First-principles data

At the HSE level, GeBi2Te4 (R3m) (remark: doubtful: the step to a band edge, which was taken from another method's bands, may not hold here) shows a theoretical minimum direct band gap of 0.490 eV. In the lab, GeBi2Te4 (R-3m) shows a band gap of 0.23 eV.

At the r2SCAN+D3(BJ) level, a sheet of W4SSe7 (Cm) (thickness of 2 layers) shows a theoretical minimum direct band gap of 1.510 eV.

At the DFT-LDA level, the (100) surface of ZrO2 (P42/nmc) (7.2 Å film) shows a theoretical minimum direct band gap of 3.440 eV. In experiments on ZrO2 (tetragonal, P42/nmc), the smallest direct gap is 5.87 eV (film, nanostructure, 5 nm layers in Al2O3 nanolaminate, Al2O3 absorption subtracted, optical transmission and reflection).

According to PBE+D3(BJ), Ta2Mo2O11 (R-3m) has a theoretical minimum direct band gap of 2.624 eV.

According to HSE06@PBE, the (010) surface of Y2GaAlN4 (Cm) (3.5 Å thick film) has a theoretical minimum direct band gap of 2.686 eV.

At the HSE03 level, the (010) surface of Al5P2As3 (Cm) (4.0 Å thick film) shows a theoretical minimum direct band gap of 2.747 eV.

At the HSE level, Janus SnSSe (P3m1) shows a theoretical minimum direct band gap of 2.076 eV.

According to GGA-PBE, the (100) surface of PbCdSe2 (Pmn21) (8.1 Å film) has a theoretical minimum direct band gap of 1.331 eV.